Calculated properties

A (100) slab of Ga2CuAsTe2 (film thickness ~10 Å, plane indexed on the ordered lattice, P replacing the outermost As atoms) was studied in DFT-r2SCAN (remark: doubtful: the gap is so narrow that the bands may be crossed or inverted), where its calculated Eg^dir equals 0.095 eV.
Within DFT-PBEsol, the strontium arsenide Sr3As2 (space group Immm) (remark: doubtful: the gap is so narrow that the bands may be crossed or inverted) is found to have a calculated Eg^dir of 0.156 eV.